{"compound": "Mg2Ge2P3Bi", "space_group": "C2", "method": "r2SCAN meta-GGA", "CBM effective mass [m₀]": 0.19}
{"compound": "Ta8Ag intermetallic", "space_group": "I4/mmm", "method": "PET-OMat-S (machine-learned potential)", "C44 [GPa]": 69.17, "Voigt-Reuss-Hill Poisson ratio ν_VRH": 0.365, "longitudinal sound velocity vl (polycrystalline) [km s⁻¹]": 3.931, "polycrystalline transverse sound velocity [km s⁻¹]": 1.813, "ΘD (elastic) [K]": 231.1}